LAK predicts that H on O's site in a stack of monoclinic HfO2(010) between Pt(111) electrodes (1.7 Å from the electrode's outer plane at interface 1, at a site bonded to 2 Hf + 1 Pt, 9.4×10¹³ per cm²) (remark: one site in one model; run without spin; not checked against measurements) has an E_f at the electrode's E_F (H2 and O2 molecule references) of 2.23 eV. HSE06-D3(BJ)//r²SCAN+rVV10 with a CCSD(T) cluster correction gives the etch step (*O)2SiF2 + Cl2(g) → (*O)SiClF2 + *OCl (Cl2 breaking the Si-O back bond) on α-quartz SiO2(0001) with 9.7 geminal silanols per nm² (1.44 nm² cell) (remark: r2SCAN+rVV10 missed its lab check on barriers; a lower path may exist) a barrier height ΔE‡ above the adsorbed pre-reaction complex of 3.41 eV, a relative TS energy (separated reactants = 0) of 3.09 eV and an overall forward barrier (maximum energy rise between any two states in reaction order) of 3.41 eV. CCSD(T)//ωB97X-D3(BJ) predicts that the gas-phase oxidative addition RhCp(CO) + CH3OH → RhH(CH3O)Cp(CO) (remark: the same calculation in ωB97M-V missed its lab check on activation energies; its basis overbinds saddles with such heavy atoms, so the barrier is probably too low) has a ΔH‡(298 K) relative to separated reactants on the singlet surface of -5.9 kJ mol⁻¹. rev-vdW-DF2 on r²SCAN+rVV10 geometries predicts that single Re adatom on a free-standing pristine 1H-WSe2 monolayer (remark: not checked against measurements; a trap on the path costs more to leave) has an energy barrier for passing through the monolayer from the landing site of 0.02 eV. HSE06 ΔSCF gives an O atom (bonded to 1 Zn at 1.95 Å and 2 Hf at 2.05 to 2.16 Å; 4.1 Å from the defect's centre; at the interface) at an O vacancy with added 2 H (charge +4; 1.2 Å into the amorphous InGaZn4O7 from the interface) in a stack of non-crystalline HfO2 layer over a non-crystalline InGaZn4O7 underlayer (remark: atoms' shifts narrowly missed their lab check; one small model of the interface; includes a wider rearrangement of the stack; the passivant doesn't stay bonded at the defect) a XPS binding-energy shift of O 1s from the same atom's defect-free value of 0.59 eV. r²SCAN ΔSCF on r²SCAN+rVV10 geometries predicts that a Cl atom (bonded to 3 W of the surface; one of 2 alike) of reacted TiCl4 (split into Cl2Ti (on W) and 2 × Cl (on W)) on bare W(110) surface (surface coverage 0.88 nm⁻²) (remark: not checked against measurements; other products may be lower) has a Cl 2p3/2 CLS vs. Ti-bonded Cl in gas-phase TiCl4 (WF of the adsorbate-free surface added) of -1.49 eV, an initial-state term of ΔE_B(Cl 2p3/2) relative to Cl attached to Ti in TiCl4 gas, after adding the work function Φ of the adsorbate-free surface of 1.31 eV and a screening term in ΔE_B(Cl 2p3/2) relative to Ti-bound Cl in TiCl4(g), with the adsorbate-free work function φ added to the Fermi-referenced E_B of -2.80 eV. HSE06 on r²SCAN+rVV10 geometries predicts that a proton sitting on O at the 180° domain wall parallel to (010) in the polar orthorhombic Pca2₁ phase of HfO2 (locally Pbca, tetragonal mode reversed, no shift of the polar layers, q = +1, 4-coordinate O site, defect at (0.25, 0.25, 0.25) in the nonpolar parent cell, 53 Å² of wall per defect) (remark: not checked against measurements; the proton changes its anion as the wall passes; uncorrected for its images' field, which can attract the wall) has an absolute difference in defect energy between the two domains of 0.000 eV. HSE06 on r²SCAN geometries predicts that an O atom (neighbours Zn at 1.91 Å (which has 3 O), Zn at 1.97 Å (4 O), Zn at 2.01 Å (4 O), Zn at 2.03 Å (3 O); 2.7 Å from the defect) at an O vacancy (charge +1; the missing O was bonded to 4 Zn; nearest metals Zn at 1.9 Å, Zn at 2.1 Å, Zn at 2.3 Å, Zn at 3.1 Å and In at 3.5 Å) in amorphous In-Ga-Zn-O (In:Ga:Zn = 1:1:4) (remark: not checked against measurements; a learned potential made the glass; this form is never the stable one in HSE06) has an oxygen-17 isotropic hyperfine coupling (HFC) of -96.0 MHz, a ¹⁷O hyperfine principal value (smallest in magnitude) of -79.0 MHz, a ¹⁷O hyperfine coupling A_yy (intermediate-magnitude principal value) of -79.0 MHz and a largest-magnitude principal value of the ¹⁷O hyperfine tensor of -130 MHz. RPBE ΔSCF on r²SCAN+rVV10 geometries predicts that an N atom (bonded to 2 C and Sn; one of 2 alike) of intact adsorbed Sn(NMe2)4 on bare Mo(110) surface (surface coverage 0.89 nm⁻²) (remark: its lab check passed, but had no case like this; at best metastable, as a reacted form is lower) has a N 1s core-electron binding energy (CEBE) from E_F on a scale anchored to one measured line of 397.64 eV. ωB97M-V//ωB97X-D3(BJ) gives anion dissociation (RuI(CO)2⁻ → Ru(CO)2⁻ + I, gas phase) (remark: not checked against measurements; unsure, as CCSD(T) disagrees) a dissociation energy (T = 0 K) of 4.24 eV. ωB97M-V//ωB97X-D3(BJ) gives the reaction FeBr(CO)⁺(g) → FeBr(g) + CO⁺(g) (remark: not checked against measurements; a ground state's spin is unsure) a dissociation energy (T = 0 K) of 7.80 eV. ωB97M-V//ωB97X-D3(BJ) predicts that the ionizing electron–TaCl4(NH2) collision producing TaCl4 + NH2⁺ + 2e in the gas phase (remark: not checked against measurements) has a thermodynamic threshold energy at 0 K of 14.68 eV. HISS gives fluorine substituting for oxygen in amorphous indium gallium zinc oxide (In:Ga:Zn = 3:2:1) (O site coordinated by one Ga (1.88 Å), one Zn (1.98 Å) and two In (2.36, 2.58 Å) in the pristine host, Fermi level at CBM, relative to ½F2 and ½O2) (remark: a learned potential made the glass; not checked against measurements; one site in one model; includes a lasting rearrangement of the glass) a formation energy at charge -1 of 0.13 eV. DFT (r2SCAN) gives shear displacement of 1/3[-12-10] across the (10-11) slip plane in Mg (space group P63/mmc, #194) (remark: not checked against measurements) a γ_us (normal relaxation only) of 388 mJ/m², a normalised shear displacement at the peak of the γ-line, out-of-plane relaxation only of 0.5 and a maximum restoring stress, relaxation along the plane normal only of 4.00 GPa. ωB97M-V//r²SCAN+rVV10 gives the reaction Al(py)* + 3 F* → Al vacancy + AlF3(py)(g) (py = pyridine) at a top Al atom (originally bonded to 4 F and 2 O) on AlOF in the amorphous phase (rebuilt surface, 1.39 nm² simulation cell) (remark: not checked against measurements; a state may be metastable; one site of one small amorphous model) an etch product desorption energy of 4.96 eV. transition-state theory with Eckart tunneling on CCSD(T)//ωB97X-D3(BJ) predicts that the gas-phase abstraction SiH2Cl2 + NH2 → SiHCl2 + NH3 (remark: this method's rates of abstraction were about tenfold off measurements) has a log10 k at 100 °C (high-pressure limit, k in cm³ molecule⁻¹ s⁻¹) of -15.5, a log10 k at 200 °C (high-pressure limit, k in cm³ molecule⁻¹ s⁻¹) of -14.9, a log10 k at 300 °C (high-pressure limit, k in cm³ molecule⁻¹ s⁻¹) of -14.5 and a log10 k at 400 °C (high-pressure limit, k in cm³ molecule⁻¹ s⁻¹) of -14.2. hybrid DFT (HSE06) predicts that O-vacancy defect near the interface of an amorphous Al2O3 film on amorphous InGa3Zn2O8 (a-Al2O3 side, 0.4 Å from interface 2, local coordination 2 Al + 1 Ga + 1 In) (remark: one site in one model) has a spin-only total magnetic moment of the supercell, charge state +2 of 0.00 μ_B and a shortest distance between neighbouring atoms across the vacancy, Ga-In, charge state +2 of 3.49 angstrom. DFT (r2SCAN) predicts that Li on Si's site in 4H-SiC (space group P63mc) (4H polytype, quasi-cubic (k) Si site, charge -3) has an interatomic separation r(Li-C) for the 3 C atoms closest to Li of 2.04 angstrom, a longitudinal force constant Φ_L(Li–C) for the 3 C atoms nearest to Li of 3.2 eV/Å², a d(Li–C) for the 4th nearest C atom of 2.07 angstrom and a Li–C stretching force constant for the 4th nearest C atom of 2.8 eV/Å². ωB97M-V//ωB97X-D3(BJ) gives the gas-phase dissociation BF(NH2) → B(NH2) + F (remark: not checked against measurements) a ΔE_diss(0 K) of 5.45 eV. LAK on r²SCAN geometries predicts that a Zn atom (bonded to 4 O; 3.76 Å from the defect) at an O vacancy (charge 0; the missing O was bonded to 4 Zn; nearest metals Zn at 1.4 Å, Zn at 1.9 Å, Zn at 1.9 Å, Ga at 3.3 Å and Zn at 3.5 Å) in amorphous Ga-Zn-O with Ga:Zn = 1:5 (remark: such values missed their lab check; a learned potential made the glass) has a ⁶⁷Zn NQCC (C_Q) of -19.3 MHz. ωB97M-V without VV10//ωB97X-D3(BJ) predicts that gaseous Sn(OH)(Me-amd) (name: (N,N'-dimethylacetamidinato)(hydroxo)tin) has a μ_tot of 4.73 D. DFT (PBEsol) gives layered hexagonal GaN doped with 33.3 cat% Yb, held flat (unstressed, disorder represented by a single Ga32Yb16N48 quasirandom cell) (remark: not checked against measurements) a cell parameter a of 3.522 angstrom and a c of 4.696 angstrom. scalar-relativistic CCSD(T) predicts that an isolated H⁰–V⁰ atom pair (spin-polarized (unrestricted), lowest state found) (remark: unlike r2SCAN's) has an excess of α over β electrons at an interatomic distance of 0.45 Å of 2, an excess of α over β electrons at an interatomic distance of 0.5 Å of 2, an excess of α over β electrons at an interatomic distance of 0.6 Å of 2, an excess of α over β electrons at an interatomic distance of 0.7 Å of 2 and an excess of α over β electrons at an interatomic distance of 0.8 Å of 2. r²SCAN+rVV10 gives the short-circuited VN(111)/Pca2_1-ZrO2(001)/VN(111) heterostructure with each electrode terminated by its V plane (film: 8 cation layers, electrodes: rock-salt VN strained to film, model: abrupt and single-domain, P reference: cubic fluorite, layer numbering: from the interface P points away from) (remark: not checked against measurements; the electrode is strained by up to 5.0%) a polar cation–anion offset (out of plane, cation plane no. 2) of 0.29 angstrom, a polar cation–anion offset (out of plane, cation plane no. 3) of 0.30 angstrom, a polar cation–anion offset (out of plane, cation plane no. 4) of 0.31 angstrom, a polar cation–anion offset (out of plane, cation plane no. 5) of 0.31 angstrom, a polar cation–anion offset (out of plane, cation plane no. 6) of 0.31 angstrom and a polar cation–anion offset (out of plane, cation plane no. 7) of 0.31 angstrom. one-shot HSE06 on r²SCAN+rVV10 orbitals and geometries gives a free-standing (001) slab of polar orthorhombic (Pca21) Hf0.5Zr0.5O2 with 6 cation layers (polar axis c, Hf and Zr in alternate planes, at -1.5% biaxial strain, with 1 × (OH⁻ added on the positive face and H⁺ added on the negative face) per 26 Å² cell) (remark: this method missed its lab check; sensitive to the arrangement of H; the k-mesh can miss a band edge) a bulk-referenced ionization potential of the positively polarized surface of 7.54 eV and an ionisation energy I from bulk E_v at the surface with negative bound charge of 7.98 eV. PBEsol on HSE06 geometries predicts that Zr-site Si (Si_{Zr}) in monoclinic ZrO2 (space group P21/c, #14) (charge -1, spin 1/2, about C1 symmetry, nucleus: Zr with 7 O at 2.04 to 2.28 Å, 3.46 Å from the atom with the most spin) has a quadrupole interaction constant eQV_zz/h for zirconium-91 of -17.9 MHz and a ∫(ρ↑ − ρ↓) dV over the atom's Voronoi cell of 0.015 electrons. RPBE//rev-vdW-DF2 predicts that the elementary step cyclo[C(CC)CHCHCCHCH]* → cyclo[C(CC)CCHCCHCH]* + H* on the Ru(10-11) surface (remark: not checked against measurements) has a reaction energy relative to isolated adsorbed species, without coadsorbate interactions of 0.16 eV. ωB97X-D3(BJ) predicts that the pre-reaction complex of the gas-phase ligand exchange BBr3 + SiH3N(CH3)2 → BBr2N(CH3)2 + SiH3Br (2S+1 = 1) has an entropy change from the isolated reactants at 298 K and 1 bar of -196.2 J/(mol K) and a Hirshfeld group charge Q of the atoms originating from the first reactant of -0.33 e. HSE06 on r²SCAN geometries gives an O atom (bonded to 4 Zn; 2.58 Å from the defect) at an O vacancy holding two H (charge 0; as two H on metals; the missing O was bonded to 2 In and 1 Zn; nearest metals In at 2.1 Å, In at 2.5 Å, Zn at 2.5 Å, Zn at 2.6 Å and Zn at 3.7 Å) in low-density non-crystalline InGaZnO4 (mass density 4.75 g/cm³) (remark: such values missed their lab check; a learned potential made the glass) a ¹⁷O quadrupole coupling C_Q (eQV_zz/h) of 1.96 MHz. rev-vdW-DF2 predicts that 2-dimethylaminoethanol adsorbed on bare Cu(111) (coverage 1.14 per nm², intact) (remark: the same calculation in r2SCAN+rVV10 missed its lab check) has an E_slab+ads − E_slab − E_ads,free of -0.77 eV. r²SCAN+rVV10 predicts that an Al atom (bonded to 3 Cl, and to Si of the surface) of intact adsorbed AlCl3 on clean NiSi(010) surface (indexed in Pnma with b as the shortest axis) (surface coverage 0.89 nm⁻²) (remark: the thin slab distorts; the surface is metastable, as it has a lower form) has a d_min(Al–Cl) of 2.10 angstrom, an Al-Cl bond length (max) of 2.31 angstrom, an aluminum–silicon bond distance to the surface of 2.46 angstrom and a vertical offset Δz from the highest non-H atom of the pre-adsorption surface of 2.3 angstrom. r²SCAN ΔSCF on r²SCAN+rVV10 geometries gives a Cl atom (in Cl3Hf; bonded to Hf) of reacted HfCl4 (split into Cl3Hf (on F, O and Zn) and Cl (on Zn)) on fluorinated wurtzite ZnO(10-10), with 11.9 F per nm² (surface coverage 0.75 nm⁻²) (remark: not checked against measurements; the surface is metastable, as it has a lower form; other products may be lower) a Cl 2p3/2 XPS chemical shift referenced to the Cl atom bonded to Hf in the free HfCl4 molecule of -1.02 eV, an initial-state contribution to the Cl 2p3/2 core-level shift relative to Cl bonded to Hf in gas-phase HfCl4 of 0.00 eV and a final-state term of ΔBE(Cl 2p3/2) vs. gas-phase HfCl4 (reference Cl bonded to Hf) of -1.02 eV.